{"compound": "gaseous P(SH)", "system": "name: (sulfanyl)phosphorus", "method": "CCSD(T)//ωB97X-D3(BJ)", "remark": "not checked against measurements", "vertical detachment energy (VDE) of the anion [eV]": 1.35}
{"compound": "monoclinic P21/c HfO2 with 9.38% cation-site Mn doping and 4.69% of O sites vacant for charge compensation", "system": "stress-free, one quasi-random Hf29Mn3O61 cell", "method": "DFT-r2SCAN", "remark": "not checked against measurements", "mean high-frequency relative permittivity": 4.48}
{"compound": "AbA BcB CaC AbA homostructure of 4 MoS2 monolayers", "system": "sites lettered from the bottom, anions in capitals, in an applied vertical field D/ε0, positive upward, atoms held fixed, steps are vacuum above minus below, without the applied field's own drop", "method": "rev-vdW-DF2", "remark": "not checked against measurements", "Δφ (D/ε0 = -2 V/nm) [mV]": -4378.5, "Δφ (D/ε0 = -1 V/nm) [mV]": -2283.7, "Δφ (D/ε0 = -0.4 V/nm) [mV]": -1027.1, "Δφ (D/ε0 = 0 V/nm) [mV]": -189.2, "Δφ (D/ε0 = 0.4 V/nm) [mV]": 648.6, "Δφ (D/ε0 = 1 V/nm) [mV]": 1905.2}
{"compound": "single Li interstitial in H-free a-SiOC containing 9% C", "system": "charge +1, mean over cells", "method": "PBEsol on r2SCAN geometries", "remark": "not checked against measurements; the glass is a bond-switching model", "barrier for 10 Å migration out of its deepest site [eV]": 0.80}
{"compound": "*Rh(CH2CHCH2)2 + *H → *Rh(CH2CHCH2) + *CH3CHCH2 on Rh(211)", "method": "optB88-vdW//rev-vdW-DF2", "remark": "the same calculation in rev-vdW-DF2 missed its lab check; the saddle is only one stage's, and another may be higher; DFT didn't follow the whole path; an earlier saddle may be higher", "reaction barrier referenced to the separately adsorbed reactants [eV]": 0.88}
{"compound": "surface reaction CH3CH2C_ads → CH3CHC_ads + H_ads on CoSi(100), Co/Si termination", "method": "r2SCAN+rVV10//rev-vdW-DF2", "remark": "not checked against measurements; the slab's lower magnetic state isn't used", "ΔrE for separately adsorbed species [eV]": 0.46}
{"compound": "a-SiO2 with OH coverage of 4.1 nm⁻²", "system": "Al atom (in C4H10AlO; bonded to O and C, and to O of the surface) of reacted AlMe2(OiPr) (split into C4H10AlO (on O) and CH3 (on Si)), coverage 0.69 per nm²", "method": "r2SCAN on r2SCAN+rVV10 geometries", "remark": "one small patch, and a learned potential made the glass; the surface is metastable, as it has a lower form; other products may be lower", "Bader effective charge of aluminum in the ground state [e]": 2.39, "QTAIM charge of Al in the presence of the core hole, including the hole's charge [e]": 2.63, "Bader electrons gained by the adsorbate upon core-hole creation (overestimates the charge transfer)": 0.22}
{"compound": "surface reaction ScHCl2_ads → ScCl2_ads + H_ads on Al3Sc(111), Al/Sc termination", "method": "RPBE//rev-vdW-DF2", "ETS − EIS, with the adsorbed reactant as initial state [eV]": 0.15}
{"compound": "tetragonal-phase (P4mm) PbTiO3(001) with RuO2-terminated SrRuO3(001) top and bottom contacts shorted together", "system": "13 cation planes thick, ending in PbO, cubic perovskite SrRuO3 strained to fit the film, abrupt single-domain model", "method": "r2SCAN+rVV10", "remark": "this method missed its lab check; a band edge is near the Fermi level in r2SCAN+rVV10, so carriers may spill into the film; includes any change in the interface's bonding", "Φn(P away from electrode) − Φn(P toward electrode) [eV]": 1.06, "ferroelectric modulation of the electron barrier height after scaling to a thick film (polarisation away from minus towards the electrode) [eV]": 1.74, "effective screening length of the metal–ferroelectric interface [angstrom]": 0.084}
{"compound": "amorphous InGaZnO4 capped with amorphous Al2O3", "system": "Al atom (bonded to 4 O at 1.75 to 1.84 Å; 2.3 Å from the defect's centre; 0.7 Å into the amorphous Al2O3 from the interface) at an O vacancy (charge 0; 0.4 Å into the amorphous Al2O3 from the interface) in a stack", "method": "PBEsol ΔSCF on HSE06 geometries", "remark": "atoms' shifts narrowly missed their lab check; one small model of the interface; includes a wider rearrangement of the stack; the frozen core made Al's shifts 12% off in test molecules", "Al 2p binding energy shift relative to the average inside the defect-free amorphous Al2O3 [eV]": 0.04, "aluminum 2p chemical shift excluding final-state screening, referred to the average photoemission line inside the amorphous Al2O3 film without the defect [eV]": 0.29, "Al 2p CLS, screening part (ref. mean line inside defect-free a-Al2O3) [eV]": -0.25}
{"compound": "LaIrIn5", "space_group": "P4/mmm", "system": "r2SCAN structure", "method": "r2SCAN + Boltzmann transport with a constant mean free path", "remark": "not checked against measurements", "[ρ(B) − ρ(0)]/ρ(0) (orbital, B ⊥ J, mean of three axes, Bλ = 100 T nm) [%]": 2.2, "[ρ(B) − ρ(0)]/ρ(0) (orbital, B ⊥ J, mean of three axes, Bλ = 1000 T nm) [%]": 48, "longitudinal orbital MR (three-axis average, field × mean free path = 100 T nm) [%]": 0.62, "longitudinal orbital MR (three-axis average, field × mean free path = 1000 T nm) [%]": 12}
{"compound": "amorphous InGaZnO4 (cooled at 3 K/ps)", "system": "Ga atom (bonded to 5 O; 2.20 Å from the defect) at an O vacancy (charge +2; the missing O was bonded to 1 In, 1 Ga and 2 Zn; nearest metals Zn at 2.1 Å, Zn at 2.2 Å, Ga at 2.2 Å, In at 2.3 Å and Ga at 2.9 Å)", "method": "HSE06 on r2SCAN geometries", "remark": "such values missed their lab check; a learned potential made the glass", "⁷¹Ga QCC (C_Q) [MHz]": 11.4}